{"compound": "AuMgZn2", "space_group": "I-4m2", "system": "(100) facet, 6.1 Å thick", "method": "hybrid DFT (HSE06)", "calculated band gap [eV]": 0.00}
{"compound": "Re2SSe3", "space_group": "P-1", "system": "nanosheet, 2-layer-thick film", "method": "HISS", "calculated band gap [eV]": 2.03}